diffusion of the pair of substitutional Ti and a vacancy on Ni sites along the Σ5 (210)[001] symmetric tilt grain boundary in CsCl-type NiAl was studied in PBEsol (remark: not checked against measurements; the defect's lowest form includes an antisite, and might come apart), where its E_segr vs the same defect in bulk NiAl (<0 = bound) equals -1.31 eV.